Computed values

With DFT-r2SCAN, we obtain for Er2ReB6 (Pbam) a resistivity × MFP, worst axis of 112 ×10⁻¹⁶ Ω m². Calculations on Hf3IrCu2 (P-3m1) with DFT-r2SCAN yield an EFG Vzz (Cu) of 0.59 ×10²¹ V/m², an EFG asymmetry (Cu) of 0.00, a Cu NQCC (absolute value) of 3.13 MHz and a highest NQR transition frequency for Cu of 1.57 MHz. Calculations on TbHoZn2As2O2 (P4mm) with DFT-r2SCAN yield an energy separation between the two highest valence bands of 0.00 eV. With DFT-r2SCAN, we obtain for Sr2AgFe2N3 (C2/c) an EFG Vzz (Fe) of 9.81 ×10²¹ V/m² and an EFG asymmetry (Fe) of 0.76. With DFT-r2SCAN, we obtain for MnCuAuGa (F-43m) (remark: elastically unstable) a C11 of 118 GPa, a C12 of 128 GPa and a C44 of 56.7 GPa. With DFT-r2SCAN, we obtain for CaRhIrGa2 (I-4m2) an average atomic basin volume of calcium from Bader analysis of 13.6 Å³, an average atomic basin volume of rhodium from Bader analysis of 20.8 Å³, an average atomic basin volume of iridium from Bader analysis of 24.2 Å³ and an average atomic basin volume of gallium from Bader analysis of 16.1 Å³. Calculations on Sr4MoO6 (C2/c) with r2SCAN+U yield a G of 49.0 GPa, an elastic modulus of 127 GPa, a Poisson's ratio of 0.29, a D_calc of 5.39 g/cm³, a B of 101 GPa and a universal elastic anisotropy (AU) of 0.58. Calculations on Pt2HfAl (P63/mmc) with DFT-r2SCAN yield a wavelength of the reflectance dip of 520 nm and a dip reflectance of 33 %. Calculations on MgMnSnF6 (P312) with r2SCAN+U yield an avg. Bader charge (Mg) of 1.79 e, an avg. Bader charge (Mn) of 1.64 e, an avg. Bader charge (Sn) of 1.70 e and an avg. Bader charge (F) of -0.86 e. Calculations on KMnCl3 (Pm-3m) with r2SCAN+U yield a G of 18.6 GPa, an elastic modulus of 47.7 GPa, a Poisson's ratio of 0.28, a D_calc of 2.62 g/cm³, a B of 36.2 GPa and a universal elastic anisotropy (AU) of 0.12. As measured, KMnCl3 (tetragonal perovskite) has a density of 2.67 g/cm³ (flotation in toluene). Calculations on cementite-type Co3C with DFT-r2SCAN yield a C11 of 431 GPa, a C12 of 177 GPa, a C13 of 191 GPa, a C22 of 369 GPa, a C23 of 160 GPa and a C33 of 390 GPa. With DFT-r2SCAN, we obtain for CaIr4B4 (P42/n) a C11 of 287 GPa, a C12 of 185 GPa, a C13 of 210 GPa, a C33 of 377 GPa, a C44 of 89.0 GPa and a C66 of 103 GPa. Calculations on Zr3RhPt2ZnAl2 (Amm2) with DFT-r2SCAN yield an Im ε_inter at ħω = 3 eV of 15 and an Im ε_inter at ħω = 5 eV of 9.9. With r2SCAN+rVV10, we obtain for CsPdUS3 (Cmcm) a cell volume per atom of 25.6 A^3/atom. With DFT-r2SCAN, we obtain for monoclinic UFeGe an avg. Bader charge (U) of 1.17 e, an avg. Bader charge (Fe) of -0.25 e and an avg. Bader charge (Ge) of -0.92 e. With DFT-r2SCAN, we obtain for YPd2B (P6222) a dNN(Pd–B) of 2.08 Å and a dNN(Y–B) of 2.96 Å. Calculations on PbIn2Br2Cl2 (C2/m) with r2SCAN + SOC yield an electronic band gap at the r2SCAN+SOC level of 1.73 eV. Calculations on HoTe3 (Cmcm) with r2SCAN+rVV10 yield a Ho 5d PDOS at EF (states/eV/Ho atom) of 0.037, a Te 5s PDOS at EF (states/eV/Te atom) of 0.017 and a Te 5p PDOS at EF (states/eV/Te atom) of 0.23. Calculations on C26H18Mn4N20O10 (P-1) with DFT-HSE06 yield a calculated bandgap of 0.41 eV. Calculations on cerussite (PbCO3) (Pnma) with DFT-r2SCAN yield a CBM effective mass of 0.65 m_e. With DFT-r2SCAN, we obtain for YCoAl (P-62m) an average atomic basin volume of yttrium from Bader analysis of 15.5 Å³, an average atomic basin volume of cobalt from Bader analysis of 24.3 Å³ and an average atomic basin volume of aluminum from Bader analysis of 14.6 Å³. Calculations on V2RuSi (Ama2) with DFT-r2SCAN yield a volume-normalized absorption cross section of a small nanosphere in water (400–700 nm) of 9.5 μm²/μm³ and a volume-normalized absorption cross section of a small nanosphere in water (700–1350 nm) of 3.4 μm²/μm³. With DFT-r2SCAN, we obtain for Zr2Ni9Sb (P4/mmm) a wavelength of the reflectance dip of 520 nm and a dip reflectance of 53 %. With r2SCAN+U, we obtain for Cs3Mn3V4O16 (P-1) a mean-field estimate of the ordering temperature of 145 K, a Curie–Weiss temperature of 128 K and a bandwidth of spin-wave excitations of 45 meV. Calculations on CuAsF6 (P-31c) with DFT-r2SCAN yield a G of 11.7 GPa, an elastic modulus of 30.1 GPa, a Poisson's ratio of 0.29, a D_calc of 4.15 g/cm³, a B of 22.4 GPa and a universal elastic anisotropy (AU) of 0.85. With r2SCAN+rVV10, we obtain for Ag2HgICl3 (Cm) an energy above the convex hull of 23 meV atom⁻¹, a cohesive energy of the solid of 2.40 eV/atom, a D_calc of 6.01 g/cm³ and a SOC-corrected formation energy of -0.606 eV/atom. Calculations on TaIr (Pmma) with DFT-r2SCAN yield a volume-normalized absorption cross section of a small nanosphere in water (400–700 nm) of 11 μm²/μm³ and a volume-normalized absorption cross section of a small nanosphere in water (700–1350 nm) of 5.6 μm²/μm³. Calculations on YPd7Au4 (P-1) with DFT-r2SCAN yield an average atomic basin volume of yttrium from Bader analysis of 12.8 Å³, an average atomic basin volume of palladium from Bader analysis of 16.2 Å³ and an average atomic basin volume of gold from Bader analysis of 17.9 Å³. With DFT-r2SCAN, we obtain for LaTi2Ga4 (I4/mmm) an avg. Bader charge (La) of 1.32 e, an avg. Bader charge (Ti) of 0.99 e and an avg. Bader charge (Ga) of -0.82 e. Calculations on Li2FeSnO4 (C2/c) with r2SCAN+U yield a largest on-site spin moment (sphere-integrated) of 3.42 Bohr magnetons and a ΔE (lowest non-altermagnetic order minus lowest altermagnetic order) of -2.6 meV per magnetic atom. Calculations on GeI2 (P63mc) with r2SCAN + SOC yield a valence-band spin splitting of 8 meV and a spin splitting of the conduction band of 0.00 meV. With DFT-r2SCAN, we obtain for Ba2ScRhO6 (Fm-3m) a CIELAB lightness of 41, a CIELAB a* of 24, a CIE 1976 b* coordinate of 0.00 and a chroma (C*ab) of 24.